DFT results

Crystal, Space group, Case, Theory, Remark, Surface energy [J/m2]
CdZn3S2Se2, P3m1, "(11-20) surface, 10.0 Å film", r2SCAN meta-GGA, doubtful: it includes the strain energy of another functional's geometry, 0.33